Calculations on triclinic W4Se3S3Te2 [P1, no. 1] with HISS (remark: doubtful: it includes the strain energy of another functional's geometry) yield an energy of mixing from W2S3Te and W2Se3Te in the Cm structure of 12.03 meV/atom.